{"formula": "dicobalt hexacarbonyl tert-butylacetylene adsorbed on fluorinated β-Ga2O3(010), with 2.9 terminal F and 8.7 bridging F per nm²", "case": "intact molecule, surface coverage 0.73 nm^-2", "xc": "r2SCAN+rVV10", "remark": "the surface is metastable, as it has a lower form", "minimum O-Ga distance between adsorbate O and surface Ga [Å]": 2.17, "maximum change in Co–C bond length upon adsorption [Å]": -0.032, "maximum change in C–O bond length upon adsorption [Å]": 0.019}